Simulation summary

When the complex formed by substitutional Mg and substitutional B (MgC–BC) in cubic diamond (C) (charge +1, spin 1, about C3v symmetry, nucleus: C with 4 C at 1.53 to 1.55 Å, 2.34 Å from the atom with the most spin, mean of 3 alike) is calculated with r2SCAN on HSE06 geometries, the net spin on the atom (in its Voronoi cell) is 0.036 electrons.
When an O atom (of a hydroxyl; neighbours Ga at 2.10 Å (which has 6 O), In at 2.13 Å (6 O), In at 2.33 Å (5 O); H at 0.980 Å; 0.98 Å from the defect) at interstitial H (charge +1; as a hydroxyl; nearest metals Ga at 2.3 Å, In at 2.4 Å, Ga at 2.5 Å, In at 2.7 Å and Ga at 2.8 Å) in a-InGaO (In:Ga = 1:5) (1 eV broadening, energy scale calibrated to ZnO's measured peak) is calculated with LAK with a full core hole on r2SCAN geometries (remark: not checked against measurements; a learned potential made the glass), the peak cross-section of the O K-edge absorption (1st of 3 peaks) is 0.60 Mb, the peak cross-section of the O K-edge absorption (2nd of 3 peaks) is 1.43 Mb and the peak cross-section of the O K-edge absorption (3rd of 3 peaks) is 1.02 Mb.
When an N atom (in C4H13N2Si; bonded to 2 C and Si) of the adsorbed product of the step SiH(NMe2)3 → SiH(NMe2)2* + NMe2* on bare TiN(100) (coverage 0.86 per nm²) is calculated with RPBE ΔSCF on r2SCAN+rVV10 geometries (remark: not checked against measurements; the program warned about the relaxation's electronic state; the product may have lower forms; the hole is probably overscreened in this small cell), the core-level N 1s binding-energy shift (relative to N bonded to 2 C and Si in gaseous SiH(NMe2)3, after adding the adsorbate-free surface's work function) is -2.05 eV.
We ran HISS on Ti-site vanadium in anatase TiO2 (net spin 0 μB at charge +1 and 1 μB at charge 0) and found that its mass-weighted displacement ΔQ between the charge states (+1/0) is 2.01 amu^½ Å and its largest displacement of an atom between the charge states (+1/0) is 0.16 Å.